1e⁻/1H⁺ reduction of [VOCl(H2O)4]⁺(aq) to [VCl(OH)(H2O)4]⁺(aq) / ωB97M-V/SMD//B3LYP-D4 with no outer waters (remark: this method missed its lab check; the method's mean absolute error on like measurements is 0.49 V) / standard electrode potential relative to the standard hydrogen electrode (SHE): 0.58 V
aqueous half-reaction [Cu(C2H8N2)2(H2O)]²⁺ + e⁻ ⇌ [Cu(C2H8N2)2]⁺ + H2O, ligand, in any protonation state: ethylenediamine / PBE0-D3(BJ)/SMD//B3LYP-D4 with 12 explicit outer waters (remark: the method's mean absolute error on like measurements is 0.19 V) / standard electrode potential relative to the standard hydrogen electrode (SHE): -0.46 V
aqueous half-reaction [Cu(CH4N2S)(H2O)5]²⁺ + e⁻ ⇌ [Cu(CH4N2S)(H2O)3]⁺ + 2 H2O, ligand, in any protonation state: thiourea / r2SCAN-D4/SMD//B3LYP-D4 with 12 explicit outer waters (remark: the method's mean absolute error on like measurements is 0.30 V) / standard electrode potential relative to the standard hydrogen electrode (SHE): 0.39 V
aqueous half-reaction [Fe(OH)(H2O)5]²⁺ + H⁺ + e⁻ ⇌ [Fe(H2O)6]²⁺ / r2SCAN-D4/SMD//B3LYP-D4 with no outer waters (remark: the same calculation in ωB97M-V/SMD missed its lab check; the method's mean absolute error on like measurements is 0.26 V) / standard electrode potential relative to the standard hydrogen electrode (SHE): 0.69 V
aqueous half-reaction [CuO(H2O)4]⁺ + H2O + H⁺ + e⁻ ⇌ [Cu(OH)(H2O)5]⁺ / ωB97M-V/SMD//B3LYP-D4 with 12 explicit outer waters (remark: the method's mean absolute error on like measurements is 0.19 V) / standard electrode potential relative to the standard hydrogen electrode (SHE): 2.51 V
aqueous half-reaction [RuF3(OH)2(H2O)]⁻ + e⁻ ⇌ [RuF3(OH)2(H2O)]²⁻ / ωB97M-V/C-PCM//B3LYP-D4 with no outer waters and a literature proton hydration energy (remark: the same calculation in ωB97M-V/SMD missed its lab check) / standard electrode potential relative to the standard hydrogen electrode (SHE): -0.14 V
aqueous half-reaction [VOCl(OH)(H2O)2] + H2O + H⁺ + e⁻ ⇌ [VCl(OH)2(H2O)3] / r2SCAN-D4/SMD//B3LYP-D4 with no outer waters (remark: the same calculation in ωB97M-V/SMD missed its lab check; the method's mean absolute error on like measurements is 0.26 V) / standard electrode potential relative to the standard hydrogen electrode (SHE): -0.05 V
aqueous half-reaction [Cu(C2H7NO)2(H2O)2]²⁺ + e⁻ ⇌ [Cu(C2H7NO)2]⁺ + 2 H2O, ligand, in any protonation state: ethanolamine / ωB97M-V/SMD//B3LYP-D4 with 12 explicit outer waters (remark: the method's mean absolute error on like measurements is 0.19 V) / standard electrode potential relative to the standard hydrogen electrode (SHE): -0.06 V
aqueous half-reaction [MoF2(OH)3(H2O)]⁻ + H⁺ + e⁻ ⇌ [MoF2(OH)2(H2O)2]⁻ / r2SCAN-D4/SMD//B3LYP-D4 with 12 explicit outer waters (remark: the method's mean absolute error on like measurements is 0.30 V) / standard electrode potential relative to the standard hydrogen electrode (SHE): -0.33 V
aqueous half-reaction [Cu(SO4)(H2O)5] + e⁻ ⇌ [Cu(SO4)(H2O)3]⁻ + 2 H2O, ligand, in any protonation state: sulfate / LC-ωPBE-D3(BJ)/SMD//B3LYP-D4 with no outer waters and a literature proton hydration energy (remark: the same calculation in ωB97M-V/SMD missed its lab check; the method's mean absolute error on like measurements is 0.44 V) / standard electrode potential relative to the standard hydrogen electrode (SHE): 0.50 V
the aqueous half-reaction [CoCl4(H2O)2]⁻ + e⁻ ⇌ [CoCl4]²⁻ + 2 H2O / LC-ωPBE-D3(BJ)/SMD//B3LYP-D4 with no outer waters and a literature proton hydration energy (remark: the same calculation in ωB97M-V/SMD missed its lab check; the method's mean absolute error on like measurements is 0.44 V; a closed shell was kept, though an open one is lower; a structure keeps a stray imaginary mode) / standard electrode potential relative to the standard hydrogen electrode (SHE): 2.21 V
the aqueous half-reaction [Sn(OH)2(H2O)4]²⁺ + 2 H⁺ + 2 e⁻ ⇌ [Sn(H2O)5]²⁺ + H2O / PBE0-D3(BJ)/SMD//B3LYP-D4 with no outer waters (remark: the same calculation in ωB97M-V/SMD missed its lab check; the method's mean absolute error on like measurements is 0.38 V) / standard electrode potential relative to the standard hydrogen electrode (SHE): 0.58 V
aqueous half-reaction [MoF(OH)3(H2O)2] + H⁺ + e⁻ ⇌ [MoF(OH)2(H2O)3] / PBE0-D3(BJ)/SMD//B3LYP-D4 with 12 explicit outer waters (remark: the method's mean absolute error on like measurements is 0.19 V) / standard electrode potential relative to the standard hydrogen electrode (SHE): 0.00 V
the aqueous half-reaction [SnF4(H2O)2] + 2 e⁻ ⇌ [SnF4]²⁻ + 2 H2O / r2SCAN-D4/SMD//B3LYP-D4 with 12 explicit outer waters (remark: the method's mean absolute error on like measurements is 0.30 V) / standard electrode potential relative to the standard hydrogen electrode (SHE): -0.17 V
aqueous half-reaction [VO(OH)(H2O)4]⁺ + e⁻ ⇌ [V(OH)3(H2O)3] / LC-ωPBE-D3(BJ)/SMD//B3LYP-D4 with no outer waters and a literature proton hydration energy (remark: the same calculation in ωB97M-V/SMD missed its lab check; the method's mean absolute error on like measurements is 0.44 V) / standard electrode potential relative to the standard hydrogen electrode (SHE): 0.02 V
the aqueous half-reaction [Ce(C3H3O4)(OH)(H2O)6]²⁺ + H2O + e⁻ ⇌ [Ce(C3H2O4)(H2O)8]⁺, ligand, in any protonation state: malonate / ωB97M-V/C-PCM//B3LYP-D4 with no outer waters and a literature proton hydration energy (remark: the same calculation in ωB97M-V/SMD missed its lab check) / standard electrode potential relative to the standard hydrogen electrode (SHE): 2.08 V
the aqueous half-reaction [Cu(NH3)(H2O)4]²⁺ + e⁻ ⇌ [Cu(NH3)(H2O)2]⁺ + 2 H2O / ωB97M-V/SMD//B3LYP-D4 with no outer waters and a literature proton hydration energy (remark: this method missed its lab check; the method's mean absolute error on like measurements is 0.49 V) / standard electrode potential relative to the standard hydrogen electrode (SHE): 0.84 V
aqueous half-reaction [RuO2F2(H2O)] + H2O + 2 e⁻ ⇌ [RuF2(OH)4]²⁻ / ωB97M-V/SMD//B3LYP-D4 with no outer waters and a literature proton hydration energy (remark: this method missed its lab check; the method's mean absolute error on like measurements is 0.49 V) / standard electrode potential relative to the standard hydrogen electrode (SHE): 1.20 V
aqueous half-reaction [Mn(OH)3(H2O)3] + e⁻ ⇌ [Mn(OH)3(H2O)]⁻ + 2 H2O / LC-ωPBE-D3(BJ)/SMD//B3LYP-D4 with no outer waters and a literature proton hydration energy (remark: the same calculation in ωB97M-V/SMD missed its lab check; the method's mean absolute error on like measurements is 0.44 V) / standard electrode potential relative to the standard hydrogen electrode (SHE): -0.08 V
the aqueous half-reaction [MoOF3(OH)(H2O)] + e⁻ ⇌ [MoOF3(OH)(H2O)]⁻ / LC-ωPBE-D3(BJ)/SMD//B3LYP-D4 with no outer waters and a literature proton hydration energy (remark: the same calculation in ωB97M-V/SMD missed its lab check; the method's mean absolute error on like measurements is 0.44 V) / standard electrode potential relative to the standard hydrogen electrode (SHE): 0.80 V
the aqueous half-reaction [Cu(OH)2(H2O)3] + H⁺ + e⁻ ⇌ [Cu(OH)(H2O)] + 3 H2O / PBE0-D3(BJ)/SMD//B3LYP-D4 with 12 explicit outer waters (remark: the method's mean absolute error on like measurements is 0.19 V) / standard electrode potential relative to the standard hydrogen electrode (SHE): 0.66 V
the aqueous half-reaction [Ge(OH)5]⁻ + 2 H⁺ + 2 e⁻ ⇌ [Ge(OH)3]⁻ + 2 H2O / ωB97M-V/SMD//B3LYP-D4 with 12 explicit outer waters (remark: the method's mean absolute error on like measurements is 0.19 V) / standard electrode potential relative to the standard hydrogen electrode (SHE): -0.27 V
aqueous half-reaction [Au(OH)2(H2O)2]⁺ + 2 H⁺ + 2 e⁻ ⇌ [Au(H2O)2]⁺ + 2 H2O / r2SCAN-D4/SMD//B3LYP-D4 with no outer waters (remark: the same calculation in ωB97M-V/SMD missed its lab check; the method's mean absolute error on like measurements is 0.26 V) / standard electrode potential relative to the standard hydrogen electrode (SHE): 1.13 V
the aqueous half-reaction [Cu(C2H3N3)(H2O)5]²⁺ + e⁻ ⇌ [Cu(C2H3N3)(H2O)2]⁺ + 3 H2O, ligand, in any protonation state: 1,2,3-triazole / r2SCAN-D4/SMD//B3LYP-D4 with no outer waters and a literature proton hydration energy (remark: the same calculation in ωB97M-V/SMD missed its lab check; the method's mean absolute error on like measurements is 0.26 V) / standard electrode potential relative to the standard hydrogen electrode (SHE): 0.48 V
aqueous half-reaction [Ni(OH)(H2O)5]²⁺ + e⁻ ⇌ [Ni(OH)(H2O)5]⁺ / PBE0-D3(BJ)/SMD//B3LYP-D4 with 12 explicit outer waters (remark: the method's mean absolute error on like measurements is 0.19 V; a ligand is largely a radical, so the oxidation state is only formal) / standard electrode potential relative to the standard hydrogen electrode (SHE): 2.25 V
aqueous half-reaction [CuI(H2O)4]⁺ + e⁻ ⇌ [CuI(H2O)3] + H2O / PBE0-D3(BJ)/SMD//B3LYP-D4 with no outer waters and a literature proton hydration energy (remark: the same calculation in ωB97M-V/SMD missed its lab check; the method's mean absolute error on like measurements is 0.38 V) / standard electrode potential relative to the standard hydrogen electrode (SHE): 0.67 V
aqueous half-reaction [VO(OH)(H2O)4]²⁺ + e⁻ ⇌ [VO(OH)(H2O)4]⁺ / ωB97M-V/SMD//B3LYP-D4 with 12 explicit outer waters (remark: the method's mean absolute error on like measurements is 0.19 V) / standard electrode potential relative to the standard hydrogen electrode (SHE): 1.33 V
aqueous half-reaction [Cu(NH2OH)2(H2O)4]²⁺ + e⁻ ⇌ [Cu(NH2OH)2]⁺ + 4 H2O, ligand, in any protonation state: hydroxylamine / ωB97M-V/SMD//B3LYP-D4 with 12 explicit outer waters (remark: the method's mean absolute error on like measurements is 0.19 V) / standard electrode potential relative to the standard hydrogen electrode (SHE): 0.23 V
aqueous half-reaction [MoF5(OH)]⁻ + H⁺ + e⁻ ⇌ [MoF5(H2O)]⁻ / LC-ωPBE-D3(BJ)/SMD//B3LYP-D4 with no outer waters (remark: the same calculation in ωB97M-V/SMD missed its lab check; the method's mean absolute error on like measurements is 0.44 V) / standard electrode potential relative to the standard hydrogen electrode (SHE): 0.68 V
aqueous half-reaction [VOCl(OH)(H2O)2] + e⁻ ⇌ [VCl(OH)3(H2O)]⁻ / ωB97M-V/SMD//B3LYP-D4 with no outer waters and a literature proton hydration energy (remark: this method missed its lab check; the method's mean absolute error on like measurements is 0.49 V) / standard electrode potential relative to the standard hydrogen electrode (SHE): 0.23 V
aqueous half-reaction [VOF4(OH)]²⁻ + H⁺ + e⁻ ⇌ [VOF4]²⁻ + H2O / PBE0-D3(BJ)/SMD//B3LYP-D4 with no outer waters (remark: the same calculation in ωB97M-V/SMD missed its lab check; the method's mean absolute error on like measurements is 0.38 V) / standard electrode potential relative to the standard hydrogen electrode (SHE): 1.41 V
aqueous half-reaction [MoF3(OH)2(H2O)]⁻ + H⁺ + e⁻ ⇌ [MoF3(OH)(H2O)2]⁻ / r2SCAN-D4/SMD//B3LYP-D4 with no outer waters (remark: the same calculation in ωB97M-V/SMD missed its lab check; the method's mean absolute error on like measurements is 0.26 V) / standard electrode potential relative to the standard hydrogen electrode (SHE): -0.76 V